First-principles data

| crystal | case | method | remark | log10 uptake rate on Mo(110) minus log10 uptake rate on ZrO$_{2}$ at 250 °C | log10 uptake rate on Mo(110) minus log10 uptake rate on ZrO$_{2}$ at 400 °C |
|---|---|---|---|---|---|
| clean Mo(110) versus hydroxylated monoclinic ZrO$_{2}$($\bar{1}$11) with bridging OH at 4.5 per nm² | initial uptake of MoO2Cl2 after the inhibitor butanal (100 Pa; a full layer wherever it stays), precursor at 10 Pa | transition-state theory on optB88-vdW//r2SCAN+rVV10 (no better than guessing on published processes) | r2SCAN+rVV10 missed its lab check on sticking probabilities; first steps on ideal surfaces, not a film's selectivity; this approach missed its lab check on selectivity; uptake on Mo(110) is rough; uptake on ZrO2 is rough | -11.6 | -10.2 |